Calculated properties

compound; symmetry; functional; relative energy E_rel (reference: I41/a structure) [meV per atom]
SrWO4; P2/c; AM05; 44.43